Simulation summary

| formula | case | theory | remark | nearest-neighbor Fe–Si distance [angstrom] | spring constant for stretching between iron and the closest silicon atom [eV/Å²] | distance from Fe to each of its 2nd to 4th closest Si neighbours [angstrom] | Fe–Si stretching force constant for the 2nd to 4th nearest Si atoms [eV/Å²] |
|---|---|---|---|---|---|---|---|
| silicon-I | Fe on a lattice site (FeSi), charge -1, 1 unpaired electron | PBEsol | rough, as its electronic state depends on the k-points | 2.22 | 9.7 | 2.23 | 8.7 |